{"formula": "Si dangling bond (back-bonded to two Ge and one Si) near the HfO2/SiO2/Si0.75Ge0.25(001) interface with Si0.75Ge0.25 strained to Si", "case": "0.6 Å into the Si0.75Ge0.25 from interface 4, the lower (001) face of Si0.75Ge0.25 against SiO2, total charge 0, reaction: Si• + H2O → Si-OH + H", "xc": "HSE06", "remark": "one path at one site in one model; the released atom ends up bonded, not free; may include a change elsewhere in the stack; not checked against measurements", "E_IS relative to neutral DB + H2O(g) [eV]": 0.18, "saddle-point energy relative to the neutral dangling bond and H2O at infinite separation [eV]": 1.43, "E_FS relative to neutral DB + H2O(g) [eV]": 0.14}